{"formula": "Al1 C29 N1 Si29", "sg": "P31m", "xc": "r2SCAN meta-GGA", "net magnetic moment μ [μ_B/atom]": 0.00}
{"formula": "N1 Na1 S25 Sc3 Ta4 Ti6", "sg": "P3", "xc": "r2SCAN meta-GGA", "remark": "the magnetic order is undecided", "net magnetic moment μ [μ_B/atom]": 0.02}
{"formula": "Bi2 Mo1 O6", "sg": "Aea2", "xc": "HSE06 hybrid DFT", "net magnetic moment μ [μ_B/atom]": 0.00}
{"formula": "Ac2OsN3", "sg": "Immm", "xc": "r²SCAN+rVV10", "net magnetic moment μ [μ_B/atom]": 0.00}
{"formula": "C3 Nb4 Zn1", "sg": "P6₃/mmc", "xc": "r2SCAN meta-GGA", "net magnetic moment μ [μ_B/atom]": 0.00}
{"formula": "Hf1 O8 W2", "sg": "P2₁3", "xc": "DFT (PBEsol)", "net magnetic moment μ [μ_B/atom]": 0.00}
{"formula": "BaHf(BO3)2", "sg": "R-3", "xc": "r²SCAN+rVV10", "net magnetic moment μ [μ_B/atom]": 0.00}
{"formula": "In2 S2 Se1", "sg": "R3m", "xc": "r²SCAN+rVV10", "net magnetic moment μ [μ_B/atom]": 0.00}
{"formula": "Ga2 Mg1 Te4", "sg": "R-3m", "xc": "r²SCAN+rVV10", "net magnetic moment μ [μ_B/atom]": 0.00}
{"formula": "C12 Cu1 Ge4 Mo9 Ti6 Zn1", "sg": "P3", "xc": "r2SCAN meta-GGA", "net magnetic moment μ [μ_B/atom]": 0.00}
{"formula": "P8 U3 Zr4", "sg": "R-3m", "xc": "r2SCAN meta-GGA", "net magnetic moment μ [μ_B/atom]": 0.44}
{"formula": "Na1 P1 Sn1", "sg": "R-3m", "xc": "r²SCAN+rVV10", "net magnetic moment μ [μ_B/atom]": 0.00}
{"formula": "Cu6 Ga1 Ge1", "sg": "R-3m", "xc": "r2SCAN meta-GGA", "net magnetic moment μ [μ_B/atom]": 0.00}
{"formula": "Co1 Ge1", "sg": "Pnma", "xc": "r2SCAN meta-GGA", "net magnetic moment μ [μ_B/atom]": 0.00}
{"formula": "Sr3P2", "sg": "C2/m", "xc": "r2SCAN meta-GGA", "net magnetic moment μ [μ_B/atom]": 0.00}
{"formula": "Ge1 Si14 Ti33", "sg": "F222", "xc": "r2SCAN meta-GGA", "net magnetic moment μ [μ_B/atom]": 0.00}